Simulation summary

Compound	Symmetry	Theory	Result
Mg₃GeO₅	P6₃mc	r²SCAN	density ρ 3.68 g/cc; energy relative to competing phases 168 meV per atom; E_coh per atom 5.07 eV/atom
LaAg₃S₃	R3̄	harmonic phonons in HSE06 (as a correction to r2SCAN's)	average phonon frequency (HSE06) 135 cm⁻¹; E_ZPE from HSE06 phonons 25.2 meV per atom; minimum phonon frequency over cell-doubling q-points from HSE06 (negative values denote imaginary frequencies) 33 cm⁻¹; upper limit of the phonon spectrum calculated with HSE06 295 cm⁻¹; average force constant of silver (HSE06) 35.7 N/m
Cd₂ZnTe₂Se	I4̄m2	r2SCAN+rVV10	net magnetization 0.00 μB/atom
PrFe₄B₄	P4₂/n	r²SCAN	cell volume per atom 11.0 Å³ per atom